C₆H₇BrO₃ [P1]
functional: DFT-r2SCAN
remark: doubtful
reciprocal of the direction-averaged inverse hole effective mass: 4.395 m0

C2H4N2NiSe4 [P21/c]
functional: rVV10
average volume per atom: 16.6 Å3/atom

Mg₂Pb₄I₁₁Br [Pm]
functional: vdW-DF-C09
remark: doubtful: it includes the strain energy of another functional's geometry
ΔEf: -1.26 eV per atom

Zr₃Au₂In [P4/mmm]
functional: DFT-PBEsol
D(E) averaged from about 0.2 eV below to about 0.2 eV above EF: 0.854 states/eV per atom

Mg₂Pb₂Zn₃S₇ [Cm]
functional: DFT-PBEsol
reciprocal of the direction-averaged inverse hole effective mass: 1.378 m0

Bi₄SeSTe₄ [Pm]
functional: HSE06+D3
Bi-site bond distance averaged over the first neighbor shell: 3.053 Å

Sr₂CrTaO₆ [P4/mbm], ferromagnetic
functional: DFT-PBEsol
magnetization M: 0.29 μB/atom

Ta₂NbB₆ [R3̄m]
functional: PET-OMat-S (machine-learned potential)
ΔEf: -0.66 eV per atom

Zr₄S₅Te₃ [Pm], in the unit cell of Pt₄S₅Te₃
functional: HSE06+D3(BJ)
remark: doubtful: a control may not isolate what it is meant to, or may not be quite as described
D(E) averaged from about 0.4 eV below to about 0.4 eV above EF: 0.117 states/eV per atom

CaIn₂Bi₂ [P6₃/mmc]
functional: DFT-PBEsol
bulk elastic modulus: 36 GPa

Ti₄ZnRh [P4/nmm], [110] axis strained uniaxially by +1.5%
functional: PET-OMAD-S (machine-learned potential)
strain energy Es: 1.324 meV/atom
uniaxial stress (tension positive): 1.882 GPa

Ta₂GaCl₆ [C2/m], (001)-plane biaxial strain: -1%
functional: rev-vdW-DF2
average volume per atom: 22.7 Å3/atom